First-principles data

NaSbSe2 (C2/m) by LAK -> onset of strong absorption (10 per μm) 1.874 eV, reflectance at 589 nm 37.62 %, refractive index at 589 nm 4.111, extinction coefficient at 589 nm 0.489, refractive index at 193 nm 0.626, extinction coefficient at 193 nm 1.990